According to GGA-PBEsol, polar orthorhombic (Pca21) HfO2 with Zr on 25% of the cation sites (stress-free, one quasi-random Hf24Zr8O64 cell, lowest unconstrained path found for polarization reversal in 32 formula units) (remark: not checked against measurements) has a switching barrier of 58.6 meV per formula unit. At the GGA-PBEsol level, magnesium-doped wurtzite ZnO (4.17% of cation sites) (σ = 0, Zn₄₆Mg₂O₄₈ SQS (one configuration), homogeneous P reversal, wurtzite → h-BN-like → inverted wurtzite) (remark: not checked against measurements) shows a switching barrier of 113.8 meV per formula unit and an energy of the reversed state relative to the start, with the dopants left in place of 0.0 meV per formula unit. At the r2SCAN+rVV10 level, Ti-alloyed polar Pca2₁ ZrO₂ with Ti on 6.25% of cation sites (Zr₃₀Ti₂O₆₄ SQS (one configuration), (001) film strained biaxially by +1%, collective polarization reversal with role reversal of polar and spacer layers) (remark: not checked against measurements; the path passes a structure below both polar states) shows a switching barrier of 18.9 meV per formula unit. According to r²SCAN, polar orthorhombic (Pca21) Hf0.5Zr0.5O2 with La on 6.25% of the cation sites and compensating vacancies on 1.56% of the O sites ((111) film at -2% biaxial strain, one quasi-random Hf15Zr15La2O63 cell, uniform polarization reversal through the tetragonal structure) (remark: not checked against measurements) has a switching barrier of 60.8 meV per formula unit, an energy of the reversed state relative to the start, with the dopants left in place of 52.6 meV per formula unit and a spontaneous polarization (half the charge switched along c) of 46.4 μC/cm². According to HSE06 on r2SCAN+rVV10 geometries, Ce-alloyed polar Pca2₁ Hf₀.₅Zr₀.₅O₂ with Ce on 6.25% of cation sites ((001)-oriented film at 0% epitaxial strain, biaxial, one Hf₁₅Zr₁₅Ce₂O₆₄ special quasirandom structure, uniform switching through the t-phase) (remark: not checked against measurements) has a switching barrier of 50.8 meV per formula unit. At the LDA level, cation-codoped polar orthorhombic HfO₂ containing Y (12.5% of cation sites) and Ta (12.5% of cation sites) (cell relaxed to zero stress, single Hf₂₄Y₄Ta₄O₆₄ SQS, all units switched together via the tetragonal structure) (remark: not checked against measurements) shows a switching barrier of 54.9 meV per formula unit, an energy of the reversed state relative to the start, with the dopants left in place of -2.1 meV per formula unit and a spontaneous polarization (half the charge switched along c) of 56.0 μC/cm². At the r2SCAN+rVV10 level, ZrO₂ (polar orthorhombic Pca2₁) doped with Ba on 3.12% of the cation sublattice and charge-balanced by vacancies on 1.56% of O sites ((001)-oriented film at +2% epitaxial strain, biaxial, one Zr₃₁BaO₆₃ special quasirandom structure, uniform switching through the t-phase) (remark: not checked against measurements; the tetragonal structure is no minimum here, so the path may pass by others) shows a switching barrier of 38.7 meV per formula unit, an energy of the reversed state relative to the start, with the dopants left in place of 36.3 meV per formula unit and a spontaneous polarization (half the charge switched along c) of 39.0 μC/cm². At the GGA-PBEsol level, polar orthorhombic (Pca21) HfO₂ with V on 6.25% of the cation sites and N on 3.12% of the anion sites (fully relaxed at zero stress, one Hf₃₀V₂O₆₂N₂ special quasirandom structure, uniform switching path that exchanges the polar and spacer layers) (remark: not checked against measurements) shows a switching barrier of 62.6 meV per formula unit, an energy of the reversed state relative to the start, with the dopants left in place of 17.8 meV per formula unit and a spontaneous polarization (half the charge switched along c) of 49.0 μC/cm². According to GGA-PBEsol, polar orthorhombic (Pca21) ZrO2 with Y on 3.12% of the cation sites, Sc on 3.12% of the cation sites and compensating vacancies on 1.56% of the O sites (stress-free, one quasi-random Zr30YScO63 cell, uniform polarization reversal with the polar and spacer layers swapping roles) (remark: not checked against measurements) has a switching barrier of 35.4 meV per formula unit, an energy of the reversed state relative to the start, with the dopants left in place of 17.8 meV per formula unit and a spontaneous polarization (half the charge switched along c) of 49.1 μC/cm². At the r2SCAN+rVV10 level, Ce-alloyed polar Pca2₁ ZrO₂ with Ce on 6.25% of cation sites ((111) layer under equibiaxial strain of -1%, one Zr₃₀Ce₂O₆₄ special quasi-random cell, domain-wall-free switching through Pbcm with oxygen displaced across the cation layers) (remark: not checked against measurements) shows a switching barrier of 125.0 meV per formula unit, an energy of the reversed state relative to the start, with the dopants left in place of 2.5 meV per formula unit, a spontaneous polarization (half the charge switched along c) of 67.0 μC/cm² and a spontaneous polarization (normal to the film) of 39.5 μC/cm². According to r²SCAN, Hf₀.₅Zr₀.₅O₂ (polar orthorhombic Pca2₁) doped with Al on 6.25% of the cation sublattice and charge-balanced by vacancies on 1.56% of O sites ((111)-oriented film at +2% epitaxial strain, biaxial, one Hf₁₅Zr₁₅Al₂O₆₃ special quasirandom structure, uniform switching through the t-phase) (remark: not checked against measurements; the tetragonal structure is distorted) has a switching barrier of 40.2 meV per formula unit, an energy of the reversed state relative to the start, with the dopants left in place of 35.2 meV per formula unit and a spontaneous polarization (half the charge switched along c) of 33.3 μC/cm². According to GGA-PBEsol, polar orthorhombic (Pca21) ZrO2 with Al on 6.25% of the cation sites, Ge on 3.12% of the cation sites and compensating vacancies on 1.56% of the O sites (stress-free, one quasi-random Zr29Al2GeO63 cell, uniform polarization reversal with oxygen crossing the cation planes, through Pbcm) (remark: not checked against measurements; the polar phase is strongly distorted) has a switching barrier of 145.8 meV per formula unit, an energy of the reversed state relative to the start, with the dopants left in place of 16.0 meV per formula unit and a spontaneous polarization (half the charge switched along c) of 78.8 μC/cm². According to LDA, Hf₀.₅Zr₀.₅O₂ (polar orthorhombic Pca2₁) doped with Zn on 6.25% of the cation sublattice and charge-balanced by vacancies on 3.12% of O sites (unstressed, one Hf₁₅Zr₁₅Zn₂O₆₂ SQS, +P to −P along the lowest unconstrained path located, 32 f.u. switched) (remark: not checked against measurements) has a switching barrier of 19.6 meV per formula unit. According to r²SCAN, wurtzite GaN alloyed with Ca and Ta at 33.3% and 16.7% of the cation sites, respectively (σ = 0, Ga₂₄Ca₁₆Ta₈N₄₈ SQS (one configuration), homogeneous P reversal, wurtzite → h-BN-like → inverted wurtzite) (remark: not checked against measurements) has a switching barrier of 123.4 meV per formula unit, an energy of the reversed state relative to the start, with the dopants left in place of -13.8 meV per formula unit and a spontaneous polarization (half the charge switched along c) of 108.1 μC/cm². According to GGA-PBEsol, Al,Y-codoped polar orthorhombic (Pca2_1) Hf₀.₅Zr₀.₅O₂ with Al on 6.25% and Y on 6.25% of the cation sites and compensating vacancies on 3.12% of the O sites (unstressed, one Hf₁₄Zr₁₄Al₂Y₂O₆₂ SQS, +P to −P along the lowest unconstrained path located, 32 f.u. switched) (remark: not checked against measurements) has a switching barrier of 48.5 meV per formula unit. At the r²SCAN level, Al,Y-codoped polar orthorhombic (Pca2_1) HfO₂ with Al on 6.25% and Y on 6.25% of the cation sites and compensating vacancies on 3.12% of the O sites (fully relaxed at zero stress, one Hf₂₈Al₂Y₂O₆₂ special quasirandom structure, uniform switching path that exchanges the polar and spacer layers) (remark: not checked against measurements; the polar phase is strongly distorted) shows a switching barrier of 34.0 meV per formula unit, an energy of the reversed state relative to the start, with the dopants left in place of 25.6 meV per formula unit and a spontaneous polarization (half the charge switched along c) of 32.6 μC/cm². At the LDA level, polar orthorhombic (Pca21) Hf0.5Zr0.5O2 with Ti on 18.8% of the cation sites (stress-free, one quasi-random Hf13Zr13Ti6O64 cell, uniform polarization reversal with the polar and spacer layers swapping roles) (remark: not checked against measurements) shows a switching barrier of 85.9 meV per formula unit, an energy of the reversed state relative to the start, with the dopants left in place of -2.5 meV per formula unit and a spontaneous polarization (half the charge switched along c) of 57.9 μC/cm². According to HSE06 on r2SCAN+rVV10 geometries, oxygen-deficient, strontium-doped ZrO₂ in the polar Pca21 structure (compensating vacancies on 3.12% of O sites, dopants on 6.25% of cation sites and filling adjacent cation layers one by one along the c axis) (homogeneous switching via polar/spacer layer exchange, stress-free Zr₃₀Sr₂O₆₂ cell) (remark: not checked against measurements) has a switching barrier of 68.7 meV per formula unit. According to HSE06 on r2SCAN+rVV10 geometries, polar orthorhombic (Pca21) ZrO2 with La on 6.25% of the cation sites and Nb on 6.25% of the cation sites (stress-free, one quasi-random Zr28La2Nb2O64 cell, lowest unconstrained path found for polarization reversal in 32 formula units) (remark: not checked against measurements; its saddle is one of uniform reversal) has a switching barrier of 16.8 meV per formula unit. At the LDA level, boron-doped wurtzite GaN (16.7% of cation sites) ((0001) layer, -1% biaxial strain, one quasi-random Ga₄₀B₈N₄₈ structure, lowest polarization-inversion path found with no constraint on the path, 48 formula units) (remark: not checked against measurements) shows a switching barrier of 120.5 meV per formula unit. At the HSE06 on r2SCAN+rVV10 geometries level, wurtzite GaN with Mg on 16.7% of the cation sites and Ti on 16.7% of the cation sites (stress-free, one quasi-random Ga32Mg8Ti8N48 cell, lowest unconstrained path found for polarization reversal in 48 formula units) (remark: not checked against measurements) shows a switching barrier of 87.3 meV per formula unit. According to HSE06 on r2SCAN+rVV10 geometries, polar orthorhombic (Pca21) Hf0.5Zr0.5O2 with Ca on 3.12% of the cation sites and compensating vacancies on 1.56% of the O sites ((001) film at -2% biaxial strain, one quasi-random Zr16Hf15CaO63 cell, uniform polarization reversal with oxygen crossing the cation planes, through Pbcm) (remark: not checked against measurements) has a switching barrier of 157.4 meV per formula unit. According to GGA-PBEsol, ZrO₂ (polar orthorhombic Pca2₁) doped with Gd on 6.25% of the cation sublattice and charge-balanced by vacancies on 1.56% of O sites (Zr₃₀Gd₂O₆₃ SQS (one configuration), (001) film strained biaxially by -2%, collective polarization reversal with role reversal of polar and spacer layers) (remark: not checked against measurements) has a switching barrier of 23.9 meV per formula unit, an energy of the reversed state relative to the start, with the dopants left in place of 13.9 meV per formula unit and a spontaneous polarization (half the charge switched along c) of 52.7 μC/cm². At the r²SCAN level, Si-alloyed polar Pca2₁ HfO₂ with Si on 6.25% of cation sites (unstressed, one Hf₃₀Si₂O₆₄ SQS, +P to −P along the lowest unconstrained path located, 32 f.u. switched) (remark: not checked against measurements; the path passes a structure below both polar states) shows a switching barrier of 14.2 meV per formula unit. According to GGA-PBEsol, wurtzite GaN alloyed with Zn and Si at 8.33% and 8.33% of the cation sites, respectively (σ = 0, Ga₄₀Zn₄Si₄N₄₈ SQS (one configuration), homogeneous P reversal, wurtzite → h-BN-like → inverted wurtzite) (remark: not checked against measurements) has a switching barrier of 433.4 meV per formula unit, an energy of the reversed state relative to the start, with the dopants left in place of 0.6 meV per formula unit and a spontaneous polarization (half the charge switched along c) of 135.3 μC/cm². According to HSE06 on r2SCAN+rVV10 geometries, Hf₀.₅Zr₀.₅O₂ (polar orthorhombic Pca2₁) doped with Yb on 6.25% of the cation sublattice and charge-balanced by vacancies on 1.56% of O sites (unstressed, one Hf₁₅Zr₁₅Yb₂O₆₃ SQS, +P to −P along the lowest unconstrained path located, 32 f.u. switched) (remark: not checked against measurements) has a switching barrier of 39.3 meV per formula unit. According to GGA-PBEsol, wurtzite AlN doped with In (16.7% of all cation sites), with the dopants filling adjacent c-planes in sequence (stress-free conditions, Al₄₀In₈N₄₈ computational cell, 48 formula units reversing polarization by the lowest-barrier unconstrained path located) (remark: not checked against measurements) has a switching barrier of 95.2 meV per formula unit. According to GGA-PBEsol, B4-type AlN with 25% of its cation sites occupied by In, columnar dopant ordering along the c axis (zero stress, Al₃₆In₁₂N₄₈ supercell, homogeneous polarization switching via the layered hexagonal phase) (remark: not checked against measurements) has a switching barrier of 325.9 meV per formula unit, an energy of the reversed state relative to the start, with the dopants left in place of -0.2 meV per formula unit and a spontaneous polarization (half the charge switched along c) of 126.9 μC/cm². According to HSE06 on r2SCAN+rVV10 geometries, polar orthorhombic (Pca21) ZrO₂ with Sc on 12.5% of the cation sites and F on 6.25% of the anion sites (cell relaxed to zero stress, single Zr₂₈Sc₄O₆₀F₄ SQS, all units switched together via the tetragonal structure) (remark: not checked against measurements) has a switching barrier of 50.1 meV per formula unit. At the r²SCAN level, ZrO₂ (polar orthorhombic Pca2₁) doped with Sc on 6.25% of the cation sublattice and charge-balanced by vacancies on 1.56% of O sites ((001)-oriented film at 0% epitaxial strain, biaxial, one Zr₃₀Sc₂O₆₃ special quasirandom structure, uniform switching through the t-phase) (remark: not checked against measurements) shows a switching barrier of 32.2 meV per formula unit, an energy of the reversed state relative to the start, with the dopants left in place of 4.5 meV per formula unit and a spontaneous polarization (half the charge switched along c) of 47.8 μC/cm². According to LDA, wurtzite GaN with Lu on 50% of the cation sites (stress-free, one quasi-random Ga24Lu24N48 cell, lowest unconstrained path found for polarization reversal in 48 formula units) (remark: not checked against measurements) has a switching barrier of 56.8 meV per formula unit. According to GGA-PBEsol, Pca2₁ HfO₂ (film orientation (011), biaxial strain +1%, switching mode uniform, path via tetragonal) (remark: not checked against measurements; the tetragonal structure is no minimum here, so the path may pass by others) has a switching barrier of 84.2 meV per formula unit and a spontaneous polarization (half the charge switched along c) of 52.0 μC/cm².